alpha-quartz SiO$_2$, P$_{\mathrm{O}}$ center, charge +1, C1 symmetry, atom: the defect's P, with 2 Si as neighbours by r2SCAN meta-GGA (remark: the ground state's spin is unsure) -> Si–P–Si valence angle 122 degrees